Calculated properties

Crystal & Symmetry & Method & Result \\
\hline
CaHf2TiN4 & Imma & DFT-r2SCAN & Ca 3d projected DOS at the Fermi level (states/eV per Ca atom) 0.11; Hf 5d projected DOS at the Fermi level (states/eV per Hf atom) 0.23; Ti 3d projected DOS at the Fermi level (states/eV per Ti atom) 1.33; N 2p projected DOS at the Fermi level (states/eV per N atom) 0.088 \\
Pd$_3$Bi$_2$Se$_2$ & No. 199 & DFT-r2SCAN & Pd 4d projected DOS at the Fermi level (states/eV per Pd atom) 0.13; Bi 6s projected DOS at the Fermi level (states/eV per Bi atom) 0.021; Bi 6p projected DOS at the Fermi level (states/eV per Bi atom) 0.42; Se 4p projected DOS at the Fermi level (states/eV per Se atom) 0.18 \\
ScRuPdAl & F-43m & DFT-r2SCAN & Sc 3d projected DOS at the Fermi level (states/eV per Sc atom) 0.18; Ru 4d projected DOS at the Fermi level (states/eV per Ru atom) 0.20; Pd 4d projected DOS at the Fermi level (states/eV per Pd atom) 0.11; Al 3p projected DOS at the Fermi level (states/eV per Al atom) 0.14 \\
CsK$_2$YbCr$_2$O$_8$ & No. 8 & r2SCAN+U & Yb 5d projected DOS at the Fermi level (states/eV per Yb atom) 0.038; Yb 4f projected DOS at the Fermi level (states/eV per Yb atom) 1.82; Cr 3d projected DOS at the Fermi level (states/eV per Cr atom) 0.43; O 2p projected DOS at the Fermi level (states/eV per O atom) 0.11 \\
Mn$_2$FeO$_4$ & No. 12 & r2SCAN+U & Mn 3d projected DOS at the Fermi level (states/eV per Mn atom) 0.51; Fe 3d projected DOS at the Fermi level (states/eV per Fe atom) 0.27; O 2p projected DOS at the Fermi level (states/eV per O atom) 0.18 \\
Cs$_3$Sn$_4$Cl$_{12}$ & No. 229 & r2SCAN+rVV10 & Sn 5s projected DOS at the Fermi level (states/eV per Sn atom) 0.22; Sn 5p projected DOS at the Fermi level (states/eV per Sn atom) 0.067; Cl 3p projected DOS at the Fermi level (states/eV per Cl atom) 0.089 \\
Y$_2$PdGe & No. 38 & DFT-r2SCAN & Y 4d projected DOS at the Fermi level (states/eV per Y atom) 0.40; Pd 4d projected DOS at the Fermi level (states/eV per Pd atom) 0.085; Ge 4s projected DOS at the Fermi level (states/eV per Ge atom) 0.005; Ge 4p projected DOS at the Fermi level (states/eV per Ge atom) 0.38 \\
PdAs$_4$ & No. 14 & DFT-r2SCAN & Pd 4d projected DOS at the Fermi level (states/eV per Pd atom) 0.41; As 4s projected DOS at the Fermi level (states/eV per As atom) 0.067; As 4p projected DOS at the Fermi level (states/eV per As atom) 0.26 \\
Hf2Zr3In & Pmc21 & DFT-r2SCAN & Hf 5d projected DOS at the Fermi level (states/eV per Hf atom) 0.96; Zr 4d projected DOS at the Fermi level (states/eV per Zr atom) 0.95; In 5s projected DOS at the Fermi level (states/eV per In atom) 0.024; In 5p projected DOS at the Fermi level (states/eV per In atom) 0.25 \\
CaMg$_2$Al$_2$ & No. 139 & DFT-r2SCAN & Ca 3d projected DOS at the Fermi level (states/eV per Ca atom) 0.44; Al 3p projected DOS at the Fermi level (states/eV per Al atom) 0.79 \\
ordered Mg$_2$Ga$_{0.5}$Al$_{0.5}$ & No. 38 & DFT-r2SCAN & Ga 4s projected DOS at the Fermi level (states/eV per Ga atom) 0.083; Ga 4p projected DOS at the Fermi level (states/eV per Ga atom) 0.44; Al 3p projected DOS at the Fermi level (states/eV per Al atom) 0.43 \\
Sr$_2$Ga$_2$Ge$_3$ & No. 63 & DFT-r2SCAN & Sr 4d projected DOS at the Fermi level (states/eV per Sr atom) 0.28; Ga 4s projected DOS at the Fermi level (states/eV per Ga atom) 0.13; Ga 4p projected DOS at the Fermi level (states/eV per Ga atom) 0.23; Ge 4s projected DOS at the Fermi level (states/eV per Ge atom) 0.059; Ge 4p projected DOS at the Fermi level (states/eV per Ge atom) 0.27 \\
Ba2Au4In3Ge & P-4m2 & DFT-r2SCAN & Ba 5d projected DOS at the Fermi level (states/eV per Ba atom) 0.70; Au 5d projected DOS at the Fermi level (states/eV per Au atom) 0.11; In 5s projected DOS at the Fermi level (states/eV per In atom) 0.075; In 5p projected DOS at the Fermi level (states/eV per In atom) 0.80; Ge 4s projected DOS at the Fermi level (states/eV per Ge atom) 0.053; Ge 4p projected DOS at the Fermi level (states/eV per Ge atom) 0.48 \\
Ca$_2$Pd$_5$As$_2$ & No. 123 & DFT-r2SCAN & Ca 3d projected DOS at the Fermi level (states/eV per Ca atom) 0.18; Pd 4d projected DOS at the Fermi level (states/eV per Pd atom) 0.27; As 4s projected DOS at the Fermi level (states/eV per As atom) 0.021; As 4p projected DOS at the Fermi level (states/eV per As atom) 0.42 \\
BiCrO$_4$ & No. 13 & r2SCAN+U+rVV10 & Bi 6s projected DOS at the Fermi level (states/eV per Bi atom) 0.009; Bi 6p projected DOS at the Fermi level (states/eV per Bi atom) 0.036; Cr 3d projected DOS at the Fermi level (states/eV per Cr atom) 0.17; O 2p projected DOS at the Fermi level (states/eV per O atom) 0.030 \\
La3PdIn5 & P-62m & DFT-r2SCAN & La 5d projected DOS at the Fermi level (states/eV per La atom) 0.59; La 4f projected DOS at the Fermi level (states/eV per La atom) 0.058; Pd 4d projected DOS at the Fermi level (states/eV per Pd atom) 0.18; In 5s projected DOS at the Fermi level (states/eV per In atom) 0.063; In 5p projected DOS at the Fermi level (states/eV per In atom) 0.19 \\
AgAuIn$_2$O$_4$ & No. 187 & DFT-r2SCAN & Ag 4d projected DOS at the Fermi level (states/eV per Ag atom) 0.002; Au 5d projected DOS at the Fermi level (states/eV per Au atom) 0.11; In 5s projected DOS at the Fermi level (states/eV per In atom) 0.002; In 5p projected DOS at the Fermi level (states/eV per In atom) 0.00; O 2p projected DOS at the Fermi level (states/eV per O atom) 0.008 \\
CrTeS & No. 216 & DFT-r2SCAN & Cr 3d projected DOS at the Fermi level (states/eV per Cr atom) 0.56; Te 5s projected DOS at the Fermi level (states/eV per Te atom) 0.012; Te 5p projected DOS at the Fermi level (states/eV per Te atom) 0.68; S 3p projected DOS at the Fermi level (states/eV per S atom) 0.29 \\
La$_2$YNi$_2$ & No. 127 & DFT-r2SCAN & La 5d projected DOS at the Fermi level (states/eV per La atom) 1.17; La 4f projected DOS at the Fermi level (states/eV per La atom) 0.11; Y 4d projected DOS at the Fermi level (states/eV per Y atom) 1.01; Ni 3d projected DOS at the Fermi level (states/eV per Ni atom) 0.30 \\
Nb$_5$Ru$_6$Pd & No. 71 & DFT-r2SCAN & Nb 4d projected DOS at the Fermi level (states/eV per Nb atom) 0.80; Ru 4d projected DOS at the Fermi level (states/eV per Ru atom) 0.57; Pd 4d projected DOS at the Fermi level (states/eV per Pd atom) 0.29 \\
ZrSb2 & Pnnm & DFT-r2SCAN & Zr 4d projected DOS at the Fermi level (states/eV per Zr atom) 0.23; Sb 5s projected DOS at the Fermi level (states/eV per Sb atom) 0.012; Sb 5p projected DOS at the Fermi level (states/eV per Sb atom) 0.12 \\
ScPd6Al5 & Cmmm & DFT-r2SCAN & Sc 3d projected DOS at the Fermi level (states/eV per Sc atom) 0.56; Pd 4d projected DOS at the Fermi level (states/eV per Pd atom) 0.20; Al 3p projected DOS at the Fermi level (states/eV per Al atom) 0.32 \\
Ag$_6$AlF$_{12}$ & No. 148 & DFT-r2SCAN & Ag 4d projected DOS at the Fermi level (states/eV per Ag atom) 0.43; Al 3p projected DOS at the Fermi level (states/eV per Al atom) 0.004; F 2p projected DOS at the Fermi level (states/eV per F atom) 0.10 \\
Sc$_3$Ti & No. 25 & DFT-r2SCAN & Sc 3d projected DOS at the Fermi level (states/eV per Sc atom) 0.89; Ti 3d projected DOS at the Fermi level (states/eV per Ti atom) 0.80 \\